Simulation summary

Within HSE06 + SOC, the InGaP (In content 68.75%)/In₀.₅₆₂₅Al₀.₄₃₇₅As₀.₅P₀.₅ heterojunction on InP(110) is found to have a conduction band step from In₀.₆₈₇₅Ga₀.₃₁₂₅P to In₀.₅₆₂₅Al₀.₄₃₇₅As₀.₅P₀.₅ of 0.330 eV, a valence band step from In₀.₅₆₂₅Al₀.₄₃₇₅As₀.₅P₀.₅ to In₀.₆₈₇₅Ga₀.₃₁₂₅P of 0.0331 eV, a calculated bandgap of In₀.₆₈₇₅Ga₀.₃₁₂₅P of 1.23 eV and a calculated bandgap of In₀.₅₆₂₅Al₀.₄₃₇₅As₀.₅P₀.₅ of 1.59 eV.

Within r2SCAN+rVV10, Fm-3m BaO(100) on Pnma Sb2Se3(100) is found to have a separation work of 0.313 J/m2, a closest atomic contact across the interface of 3.32 angstrom and an interfacial dipole shift of -0.807 eV.

monoclinic TiO(201̄) deposited on tetragonal Sn(100) was studied in r2SCAN+rVV10, where its separation work equals 1.65 J/m2, its closest atomic contact across the interface equals 2.84 angstrom and its Φ(TiO) − Φ(Sn) equals -1.20 eV.

I4/mmm In(101) on P63/mmc Ta2AlC(0001) was studied in r2SCAN+rVV10, where its separation work equals 3.24 J/m2, its closest atomic contact across the interface equals 2.93 angstrom and its Φ(In) − Φ(Ta₂AlC) equals -1.19 eV.